Formula & Case & Functional & Result \\
\hline
second intermediate in the aqueous oxidation of the Ge-Si bond of GeH(GeH3)(SiH3)-SiH3 (a cluster model of SiGe) by HO2⁻ & 3 further explicit waters, etchant at 1 mol/L, multistep oxidation; at this point: with the bond broken and nothing in its place & ωB97M-V/SMD//B3LYP-D4 & q$_{IAO}$(central Ge) -0.47 e; intrinsic atomic orbital (IAO) charge of the departing silicon 1.00 e \\
the sixth transition state in the aqueous cleavage of the Ge-O bond of GeF3-OGe(OH)3 (a cluster model of GeO2) by H2O2 (keeping its O-O bond) & 3 further explicit waters, etchant at 1 mol/L, associative path; at this point: Ge-O breaks & ωB97M-V/SMD//B3LYP-D4 & q$_{IAO}$(central Ge) 1.86 e; intrinsic atomic orbital (IAO) charge of the departing oxygen -0.86 e \\
intermediate in the aqueous cleavage of the Ge-H bond of GeH(GeH3)2-H (a cluster model of germanium) by NH3 & 3 further explicit waters, etchant at 1 mol/L, direct path with no adduct; at this point: with the bond broken and a new group on the center & ωB97M-V/SMD//B3LYP-D4 & q$_{IAO}$(central Ge) 0.46 e; intrinsic atomic orbital (IAO) charge of the departing hydrogen -0.56 e; WBI of the newly formed Ge–N bond 0.69 \\
second transition state in the aqueous cleavage of the Ge-Ge bond of GeH(GeH3)(SiH3)-GeH3 (a cluster model of SiGe) by OH⁻ & 3 further explicit waters, etchant at 1 mol/L, direct path with no adduct; at this point: H transfer & ωB97M-V/SMD//B3LYP-D4 & q$_{IAO}$(central Ge) 0.51 e; intrinsic atomic orbital (IAO) charge of the departing germanium -0.04 e \\
the intermediate in the aqueous cleavage of the Ge-Ge bond of GeH(GeH3)2-GeH3 (a cluster model of germanium) by OH⁻ & 3 further explicit waters, etchant at 1 mol/L, direct path with no adduct; at this point: with the bond broken and a new group on the center & ωB97M-V/SMD//B3LYP-D4 & q$_{IAO}$(central Ge) 0.54 e; intrinsic atomic orbital (IAO) charge of the departing germanium -0.40 e; WBI of the newly formed Ge–O bond 0.71 \\
fourth transition state in the aqueous oxidation of the Ge-Si bond of GeH2(SiH3)-SiH3 (a cluster model of SiGe) by H2O2 with F⁻ & 3 further explicit waters, etchant at 1 mol/L, its parts already together, multistep oxidation; at this point: Ge-O forms, O-O breaks and H transfer & ωB97M-V/SMD//B3LYP-D4 & q$_{IAO}$(central Ge) -0.37 e; intrinsic atomic orbital (IAO) charge of the departing silicon 1.06 e; Wiberg bond index of the forming Ge–O bond 0.16 \\
TS2 structure for aqueous-phase Ge–Si scission of GeH$_{2}$(OH)-SiH$_{3}$ (a molecular model of SiGe) by the HF$_{2}$⁻ anion & 3 further explicit waters, etchant at 1 mol/L, direct path with no adduct; at this point: 2 H transfers & ωB97M-V/SMD//B3LYP-D4 & q$_{IAO}$(central Ge) 1.23 e; intrinsic atomic orbital (IAO) charge of the departing silicon -0.13 e \\
intermediate species in Ge–Si bond rupture through attack of HF$_{2}$⁻ on Ge(GeH$_{3}$)$_{2}$(OH)-SiH$_{3}$ (a molecular model of SiGe) in aqueous medium & 3 further explicit waters, etchant at 1 mol/L, direct path with no adduct; at this point: with the bond broken and a new group on the center & ωB97M-V/SMD//B3LYP-D4 & q$_{IAO}$(central Ge) 0.95 e; intrinsic atomic orbital (IAO) charge of the departing silicon -0.29 e; WBI of the newly formed Ge–F bond 0.56 \\
2nd TS of Ge-Si scission in SiGe wet etching (etchant NH$_{3}$, water solvent, cluster model Ge(SiH$_{3}$)(OH)$_{2}$-SiH$_{3}$) & 3 further explicit waters, etchant at 1 mol/L, direct path with no adduct; at this point: H transfer & ωB97M-V/SMD//B3LYP-D4 & q$_{IAO}$(central Ge) 1.26 e; intrinsic atomic orbital (IAO) charge of the departing silicon -0.05 e \\
fourth transition state in the aqueous cleavage of the Ge-O bond of GeF3-OSiH3 (a cluster model of SiGe's oxide) by HF2⁻ & 3 further explicit waters, etchant at 1 mol/L, associative path; at this point: Ge-O breaks & ωB97M-V/SMD//B3LYP-D4 & q$_{IAO}$(central Ge) 1.96 e; intrinsic atomic orbital (IAO) charge of the departing oxygen -0.90 e \\
second intermediate in the aqueous oxidation of the Ge-Si bond of GeH(SiH3)F-SiH3 (a cluster model of SiGe) by H2O2 & 3 further explicit waters, etchant at 1 mol/L, multistep oxidation; at this point: with the bond broken and nothing in its place & ωB97M-V/SMD//B3LYP-D4 & q$_{IAO}$(central Ge) 0.08 e; intrinsic atomic orbital (IAO) charge of the departing silicon 1.02 e \\
intermediate species in Ge–Si bond rupture through attack of OH⁻ on Ge(SiH$_{3}$)$_{2}$(OH)-SiH$_{3}$ (a molecular model of SiGe) in aqueous medium & 3 further explicit waters, etchant at 1 mol/L, direct path with no adduct; at this point: with the bond broken and a new group on the center & ωB97M-V/SMD//B3LYP-D4 & q$_{IAO}$(central Ge) 0.81 e; intrinsic atomic orbital (IAO) charge of the departing silicon -0.27 e \\
third transition state in the aqueous cleavage of the Ge-Ge bond of Ge(SiH3)2(OH)-GeH3 (a cluster model of SiGe) by water & 3 further explicit waters, in pure water, associative path; at this point: H transfer & ωB97M-V/SMD//B3LYP-D4 & q$_{IAO}$(central Ge) 0.81 e; intrinsic atomic orbital (IAO) charge of the departing germanium -0.33 e \\
second intermediate species formed when an aqueous HF$_{2}$⁻ ion breaks the germanium–silicon bond of the SiGe model compound Ge(OH)$_{3}$-SiH$_{3}$ & 3 further explicit waters, etchant at 1 mol/L, associative path; at this point: with the bond broken and a new group on the center & ωB97M-V/SMD//B3LYP-D4 & q$_{IAO}$(central Ge) 1.82 e; intrinsic atomic orbital (IAO) charge of the departing silicon -0.22 e; WBI of the newly formed Ge–F bond 0.61 \\
second transition state in the aqueous cleavage of the Ge-H bond of GeH2(SiH3)-H (a cluster model of SiGe) by OH⁻ & 3 further explicit waters, etchant at 1 mol/L, direct path with no adduct; at this point: H transfer & ωB97M-V/SMD//B3LYP-D4 & q$_{IAO}$(central Ge) 0.64 e; intrinsic atomic orbital (IAO) charge of the departing hydrogen -0.46 e \\
third transition state in the aqueous oxidation of the Ge-Si bond of Ge(OH)3-SiH3 (a cluster model of SiGe) by H2O2 & 3 further explicit waters, etchant at 1 mol/L, multistep oxidation; at this point: Si-O forms and H transfer & ωB97M-V/SMD//B3LYP-D4 & q$_{IAO}$(central Ge) 0.86 e; intrinsic atomic orbital (IAO) charge of the departing silicon 0.99 e \\
intermediate in the aqueous cleavage of the Ge-Ge bond of Ge(GeH3)(OH)2-GeH3 (a cluster model of germanium) by NH3 & 3 further explicit waters, etchant at 1 mol/L, direct path with no adduct; at this point: with the bond broken and a new group on the center & ωB97M-V/SMD//B3LYP-D4 & q$_{IAO}$(central Ge) 1.30 e; intrinsic atomic orbital (IAO) charge of the departing germanium -0.38 e; WBI of the newly formed Ge–N bond 0.60 \\
second intermediate species formed when an aqueous HF$_{2}$⁻ ion breaks the germanium–silicon bond of the SiGe model compound Ge(SiH$_{3}$)(OH)$_{2}$-SiH$_{3}$ & 3 further explicit waters, etchant at 1 mol/L, associative path; at this point: with the bond broken and a new group on the center & ωB97M-V/SMD//B3LYP-D4 & q$_{IAO}$(central Ge) 1.35 e; intrinsic atomic orbital (IAO) charge of the departing silicon -0.27 e; WBI of the newly formed Ge–F bond 0.61 \\
second transition state in the aqueous cleavage of the Ge-Ge bond of GeH2F-GeH3 (a cluster model of germanium) by F⁻ & 3 further explicit waters, etchant at 1 mol/L, direct path with no adduct; at this point: H transfer & ωB97M-V/SMD//B3LYP-D4 & q$_{IAO}$(central Ge) 1.23 e; intrinsic atomic orbital (IAO) charge of the departing germanium -0.24 e \\
first intermediate in the aqueous cleavage of the Ge-Ge bond of GeH2(GeH3)-GeH3 (a cluster model of germanium) by NH3 & 3 further explicit waters, etchant at 1 mol/L, direct path with no adduct; at this point: with the bond broken and a new group on the center & ωB97M-V/SMD//B3LYP-D4 & q$_{IAO}$(central Ge) 0.61 e; intrinsic atomic orbital (IAO) charge of the departing germanium -0.41 e; WBI of the newly formed Ge–N bond 0.68 \\
third transition state in the aqueous cleavage of the Ge-Ge bond of GeH2F-GeH3 (a cluster model of germanium) by water & 3 further explicit waters, in pure water, associative path; at this point: H transfer & ωB97M-V/SMD//B3LYP-D4 & q$_{IAO}$(central Ge) 1.26 e; intrinsic atomic orbital (IAO) charge of the departing germanium -0.18 e \\
fourth transition state in the aqueous cleavage of the Ge-Sn bond of GeF3-SnH3 (a cluster model of GeSn) by OH⁻ & 3 further explicit waters, etchant at 1 mol/L, associative path; at this point: H transfer & ωB97M-V/SMD//B3LYP-D4 & q$_{IAO}$(central Ge) 1.86 e; intrinsic atomic orbital (IAO) charge of the departing tin 0.11 e \\
third transition state in the aqueous cleavage of the Ge-Ge bond of Ge(GeH3)(OH)2-GeH3 (a cluster model of germanium) by H2F3⁻ & 3 further explicit waters, etchant at 1 mol/L, associative path; at this point: 2 H transfers & ωB97M-V/SMD//B3LYP-D4 & q$_{IAO}$(central Ge) 1.38 e; intrinsic atomic orbital (IAO) charge of the departing germanium -0.15 e \\
the third transition state in the aqueous cleavage of the Ge-Ge bond of GeH(OH)2-GeH3 (a cluster model of germanium) by OH⁻ & 3 further explicit waters, etchant at 1 mol/L, associative path; at this point: H transfer & ωB97M-V/SMD//B3LYP-D4 & q$_{IAO}$(central Ge) 1.44 e; intrinsic atomic orbital (IAO) charge of the departing germanium -0.06 e \\